Computed values

Interstitial S in TiAlN2 in I41/amd (most stable site, S takes a site of N and pushes that atom out, S next to 3 Al and 3 Ti and 2 N, host N displaced off the lattice sites) was studied in r2SCAN, where its minimum S-Al distance equals 2.22 Å, its minimum S-Ti distance equals 2.28 Å, its minimum S-N distance equals 2.84 Å and its distance from S to the nearest ideal N lattice site (vacant) equals 0.08 Å.